DFT results

We ran r2SCAN meta-GGA on NaGe$_3$P$_3$ (space group Pmc2$_1$, No. 26) (at 300 K) and found that its 50% quantile of the κ$_L$-weighted phonon frequency distribution for a 100 nm grain size is 70 1/cm and its 90% quantile of the κ$_L$-weighted phonon frequency distribution for a 100 nm grain size is 146 1/cm.
When ordered Mg$_{0.5}$Zn$_{0.5}$S (space group I-42d, No. 122) (at 300 K) is calculated with r2SCAN meta-GGA, the 50% quantile of the κ$_L$-weighted phonon frequency distribution for a 100 nm grain size is 71 1/cm and the 90% quantile of the κ$_L$-weighted phonon frequency distribution for a 100 nm grain size is 158 1/cm.
We ran r2SCAN meta-GGA on ordered AlAs$_{0.5}$P$_{0.5}$ (space group I-42d, No. 122) (at 300 K) and found that its 50% quantile of the κ$_L$-weighted phonon frequency distribution for a 100 nm grain size is 103 1/cm and its 90% quantile of the κ$_L$-weighted phonon frequency distribution for a 100 nm grain size is 199 1/cm.
We ran r²SCAN+rVV10 on CsAgPSe$_3$ (space group P2$_1$/c, No. 14) (at 300 K) and found that its 50% quantile of the κ$_L$-weighted phonon frequency distribution for a 100 nm grain size is 22 1/cm and its 90% quantile of the κ$_L$-weighted phonon frequency distribution for a 100 nm grain size is 98 1/cm.
When Ca2MgF6 (space group P42/mnm) (at 600 K) is calculated with r2SCAN meta-GGA, the 50% quantile of the κ$_L$-weighted phonon frequency distribution for a 100 nm grain size is 88 1/cm and the 90% quantile of the κ$_L$-weighted phonon frequency distribution for a 100 nm grain size is 275 1/cm.
When zirconium tin oxide (ZrSnO$_4$) (space group I-4m2, No. 119) (at 300 K) is calculated with r2SCAN meta-GGA, the 50% quantile of the κ$_L$-weighted phonon frequency distribution for a 100 nm grain size is 109 1/cm and the 90% quantile of the κ$_L$-weighted phonon frequency distribution for a 100 nm grain size is 281 1/cm.
We ran r2SCAN meta-GGA on lead titanium oxide (PbTi$_2$O$_6$) (space group C2/m, No. 12) (at 600 K) and found that its 50% quantile of the κ$_L$-weighted phonon frequency distribution for a 100 nm grain size is 105 1/cm and its 90% quantile of the κ$_L$-weighted phonon frequency distribution for a 100 nm grain size is 502 1/cm.
When spinel CdFe$_2$O$_4$ (space group Fd-3m, No. 227) (at 300 K) is calculated with r²SCAN+U, the 50% quantile of the κ$_L$-weighted phonon frequency distribution for a 100 nm grain size is 77 1/cm and the 90% quantile of the κ$_L$-weighted phonon frequency distribution for a 100 nm grain size is 231 1/cm.
We ran r2SCAN meta-GGA on silver copper fluoride (AgCuF$_6$) (space group R-3, No. 148) (at 300 K) and found that its 50% quantile of the κ$_L$-weighted phonon frequency distribution for a 100 nm grain size is 74 1/cm and its 90% quantile of the κ$_L$-weighted phonon frequency distribution for a 100 nm grain size is 215 1/cm.
We ran r2SCAN meta-GGA on gadolinium copper oxide (GdCuO$_3$) (space group Pnma, No. 62) (at 300 K) and found that its 50% quantile of the κ$_L$-weighted phonon frequency distribution for a 100 nm grain size is 83 1/cm and its 90% quantile of the κ$_L$-weighted phonon frequency distribution for a 100 nm grain size is 254 1/cm.
We ran r²SCAN+U on SrMnSbO6 (space group P312) (at 600 K) and found that its 50% quantile of the κ$_L$-weighted phonon frequency distribution for a 100 nm grain size is 65 1/cm and its 90% quantile of the κ$_L$-weighted phonon frequency distribution for a 100 nm grain size is 165 1/cm.
When gadolinium ruthenium oxide (GdRuO$_4$) (space group C2/c, No. 15) (at 600 K) is calculated with r2SCAN meta-GGA, the 50% quantile of the κ$_L$-weighted phonon frequency distribution for a 100 nm grain size is 79 1/cm and the 90% quantile of the κ$_L$-weighted phonon frequency distribution for a 100 nm grain size is 456 1/cm.